Calculated properties

| Formula | Space group | Theory | Result |
|---|---|---|---|
| TiNi2Al | Fm-3m | WC | average DOS within approximately ±0.2 eV of the Fermi level 0.852 states/eV per atom; average Fermi velocity 3.086 10⁵ m/s |
| ordered Ge0.25Si0.75O2 | C2, no. 5 | DFT-PBE | atomic volume 15.4 A^3/atom |